Simulation summary

Co3Ga (space group No. 221) (biaxially strained by -2% in the (001) plane) was studied in PBEsol, where its average DOS within approximately ±0.2 eV of the Fermi level equals 1.572 states/eV per atom, its mean magnitude of the group velocity on the Fermi surface equals 1.544 10⁵ m/s, its near-EF spin polarization equals -81.44 %, its highest spin moment of any atom equals 1.392 Bohr magnetons, its magnetocrystalline anisotropy energy (positive for an easy axis) equals -0.002 meV per atom and its MAE density (easy axis if positive) equals -0.026 MJ/m³.
Li10Zn4O9 (space group No. 137) (biaxially strained by +1% in the (001) plane) was studied in DD-RSH-CAM, where its theoretical Eg equals 6.09 eV.
In2Al2As3Sb (space group No. 160) (at the lattice parameters of In2Al2P3Sb) was studied in LDA, where its average DOS within approximately ±0.2 eV of the Fermi level equals 0.042 states/eV per atom.
K2TcF6 (space group No. 164) was studied in r2SCAN, where its formation energy per atom equals -2.65 eV atom⁻¹.